DFT results

rocksalt BaTe, T = 300 K | r2SCAN+rVV10 | cubic forces at classical thermal displacements percent of harmonic 20 | four phonon percent of heat carrying phonons scattering 20 | tunnelling percent of conductivity 0.00